Simulation summary

Crystal, System, Theory, Remark, Transition level above valence band of InP (+1/-1) [eV]
interstitial H near the Al2O3/In-terminated InP(001) interface, "9.1 Å into the InP from interface 1, the upper cation-terminated (001) face of InP against Al2O3, bonded to 1 P at charge +1, bonded to 1 In at charge -1", TASK, one site in one model; its depth differs with its charge; the same calculation in HSE06 missed its lab check, 1.10